Computed values

When Ag-site Cd (site 1 of 3) in Sn₂Cu₃Ag₃ (Pm) (8.33% Cd) is calculated with DFT-PBEsol, the lattice constant a is 4.853 Å, the lattice constant b is 4.434 Å, the lattice constant c is 6.048 Å, the mean distance from the doped site to its 12 nearest neighbours is 2.935 Å and the change in volume per atom is 0.969 %.
We ran RPBE+D3 on a sheet of SiS2 (P42/nmc) (4 layers) and found that its electron affinity is 3.98 eV.